Computed values

Crystal, Symmetry, Method, Remark, Result
SrBa5S6, C2/m, r²SCAN+rVV10, -, max. phonon frequency 265 1/cm; highest zone-center longitudinal optical phonon frequency 265 1/cm; phonon band centre 137 1/cm; TD derived from the average phonon frequency 263 K; largest frequency gap in the phonon band structure 7 1/cm; zero-point energy (ZPE) 25.5 meV/atom
BaPaO3, Pm-3m, r2SCAN meta-GGA, "has imaginary modes; may be too low, without LO-TO splitting", max. phonon frequency 735 1/cm